DFT results

Within r2SCAN+rVV10, the (100) surface of K3AuO (potassium auride oxide) in Pm-3m, no. 221 (outermost layer KAu, subsurface K2O, from the bulk band edges) is found to have an electron affinity of 2.2 eV.
Within r2SCAN+rVV10, the Ba5CrN5 (110) surface in C2/m, no. 12 (outermost layer N, subsurface Ba and Ba, from the bulk band edges) is found to have an electron affinity of 2.1 eV.
the HgCdTe2 (010) surface in Cm, no. 8 (outermost layer HgCdTe2, subsurface HgCdTe2, from the bulk band edges) was studied in r2SCAN+rVV10, where its electron affinity equals 4.9 eV.
The (10-10) surface of CNAS (Ca3Al3NbSi2O14) (outermost layer O, subsurface Ca, from the bulk band edges) was studied in r2SCAN, where its electron affinity equals 3.3 eV.
the C3H9AsN6O4 (1-11) surface in P-1, no. 2 (outermost layer H, subsurface O, from the bulk band edges) was studied in HSE06, where its electron affinity equals 1.6 eV.
the Mg2CdTe3 (33-1) surface in Cc, no. 9 (outermost layer Mg2CdTe3, subsurface Mg2CdTe3, from the bulk band edges) was studied in r2SCAN+rVV10, where its electron affinity equals 3.5 eV.
The (0001) surface of SrHf4(AsO4)6 in R-3 (ending in Hf over 3 O, from the bulk band edges) was studied in HSE06, where its electron affinity equals 2.4 eV.
the Ba6Fe8S15 (101) surface in I4/m, no. 87 (outermost layer a half layer of S, subsurface Fe, from the bulk band edges) was studied in r2SCAN, where its electron affinity equals 4.5 eV.
the Ba3Ta2VO9 (01-12) surface in P-3m1, no. 164 (outermost layer a half layer of O, subsurface BaTaO, from the bulk band edges) was studied in r2SCAN+U, where its electron affinity equals 1.7 eV.
the AgCrF4 (10-1) surface in P21/c, no. 14 (outermost layer F, subsurface F and AgCr, from the bulk band edges) was studied in r2SCAN+U, where its electron affinity equals 4.6 eV.
Within HSE06, the (101) surface of Ba8Bi4OF2 in I4/mmm (ending in half a plane of BaO over Ba, from the bulk band edges) is found to have an electron affinity of 1.5 eV.
Within HSE06, the (10-1) surface of LaZnB5O10 in P21/c (ending in O over B (out of BO2), 2 O (out of BO2) and O, from the bulk band edges) is found to have an electron affinity of 1.4 eV.
the AgZn2AlTe4 (001) surface in I-42m, no. 121 (outermost layer a half layer of Zn, subsurface 2 Te, from the bulk band edges) was studied in HSE06, where its electron affinity equals 3.4 eV.
the SnSe5 (001) surface in C2/m, no. 12 (outermost layer Se, subsurface Se and Se, from the bulk band edges) was studied in HSE06, where its electron affinity equals 5.0 eV.
the Ba5Se4S (001) surface in Immm, no. 71 (outermost layer a half layer of BaSe, subsurface BaSe, BaSe and BaS, from the bulk band edges) was studied in r2SCAN+rVV10, where its electron affinity equals 2.3 eV.
Within HSE06, the NaPrTe2 (210) surface in Fd-3m, no. 227 (outermost layer Pr0.5Te0.5 (out of NaPrTe2), subsurface NaPr0.5Te1.5 (out of NaPrTe2) and NaPrTe2, from the bulk band edges) (remark: 4f levels left out) is found to have an electron affinity of 2.9 eV.